Calculated properties

- amorphous InGaZnO_x (In/Ga/Zn molar ratio 3/1/2), O atom (of a hydroxyl; neighbours Zn at 2.00 Å (which has 4 O), In at 2.21 Å (5 O), In at 2.27 Å (6 O); H at 0.971 Å; 0.97 Å from the defect) at interstitial H (charge +1; as a hydroxyl; nearest metals Zn at 2.2 Å, Ga at 2.5 Å, In at 2.6 Å, In at 2.9 Å and In at 2.9 Å): HSE06 on r²SCAN geometries (remark: such values missed their lab check; a learned potential made the glass) quadrupole coupling C_Q of ¹⁷O -6.62 MHz, field-gradient asymmetry η 0.08
- a-In-Ga-O (cation ratio In:Ga = 3:1), O atom (bonded to 3 In and 1 Ga; 3.22 Å from the defect) at interstitial H (charge -1; as H on metal; nearest metals In at 1.8 Å, In at 2.0 Å, Ga at 2.8 Å, In at 3.0 Å and Ga at 3.1 Å): HSE06 on r²SCAN geometries (remark: such values missed their lab check; a learned potential made the glass; usually not the lowest form at this charge) quadrupole coupling C_Q of ¹⁷O 1.73 MHz
- a-InGaZnO₄ at a low density of 5.53 g/cm³, O atom (bonded to 2 In and 2 Ga; 3.70 Å from the defect) at interstitial H (charge -1; as H on metal; nearest metals Ga at 1.6 Å, Zn at 2.0 Å, Ga at 2.6 Å, Zn at 3.1 Å and In at 3.2 Å): LAK on r²SCAN geometries (remark: such values missed their lab check; a learned potential made the glass; usually not the lowest form at this charge) quadrupole coupling C_Q of ¹⁷O 3.87 MHz
- amorphous In-Ga-Zn oxide (In:Ga:Zn = 4:2:3), O atom (bonded to 1 Ga and 2 Zn; 1.73 Å from the defect) at interstitial H (charge +1; as a hydroxyl; nearest metals Zn at 2.4 Å, Zn at 2.5 Å, Ga at 2.6 Å, In at 2.7 Å and In at 2.8 Å): LAK on r²SCAN geometries (remark: such values missed their lab check; a learned potential made the glass) quadrupole coupling C_Q of ¹⁷O 4.56 MHz
- amorphous InGaZnO_x (In/Ga/Zn molar ratio 1/3/2), O atom (bonded to 2 Ga and 1 Zn at 1.88 to 1.98 Å), defect-free, quenched sample 2: r²SCAN with semicore states (remark: such values missed their lab check; a learned potential made the glass) quadrupole coupling C_Q of ¹⁷O 4.53 MHz
- amorphous InGaZnO_x (In/Ga/Zn molar ratio 2/1/3), O atom (neighbours Zn at 2.10 Å (which has 5 O), In at 2.20 Å (5 O), In at 2.27 Å (5 O), In at 2.33 Å (6 O); 2.66 Å from the defect) at an O vacancy (charge +2; the missing O was bonded to 2 In and 2 Zn; nearest metals Zn at 2.5 Å, Zn at 2.5 Å, In at 2.5 Å, In at 3.0 Å and Zn at 3.1 Å): r2SCAN meta-GGA (remark: such values missed their lab check; a learned potential made the glass; the sign means little, as η is near 1) quadrupole coupling C_Q of ¹⁷O 1.85 MHz, field-gradient asymmetry η 0.87
- amorphous InGaZnO_x (In/Ga/Zn molar ratio 1/3/6), O atom (bonded to 2 In and 2 Zn; 3.13 Å from the defect) at an O vacancy (charge +2; the missing O was bonded to 4 Zn; nearest metals Zn at 2.2 Å, Zn at 2.3 Å, Zn at 2.5 Å, Zn at 2.6 Å and Zn at 2.7 Å): HSE06 on r²SCAN geometries (remark: such values missed their lab check; a learned potential made the glass) quadrupole coupling C_Q of ¹⁷O -2.38 MHz
- amorphous In-Zn oxide (In:Zn = 1:1), O atom (bonded to 2 In and 1 Zn; to 3 In and 1 Zn without the defect; 3.77 Å from the defect) at interstitial H (charge -1; as H on metal; nearest metals Zn at 1.6 Å, Zn at 1.8 Å, In at 2.6 Å, In at 2.8 Å and Zn at 3.2 Å): r2SCAN meta-GGA (remark: such values missed their lab check; a learned potential made the glass; usually not the lowest form at this charge; includes a lasting rearrangement of the glass) quadrupole coupling C_Q of ¹⁷O -3.31 MHz, field-gradient asymmetry η 0.89